First-principles data

According to r2SCAN, cubic Pu<sub>3</sub>SnC [Pm-3m, no. 221] has a volume of 24 Å3/atom.
At the r²SCAN+rVV10 level, orthorhombic ordered Sr<sub>0.25</sub>Ca<sub>0.75</sub>Te [Cmmm, no. 65] shows a volume of 33 Å3/atom.
According to r2SCAN, monoclinic La<sub>2</sub>MnFe<sub>2</sub> [C2/m, no. 12] has a volume of 22 Å3/atom.
According to r2SCAN, rhombohedral Ca<sub>2</sub>CuO<sub>2</sub>Br [R-3m, no. 166] has a volume of 19 Å3/atom.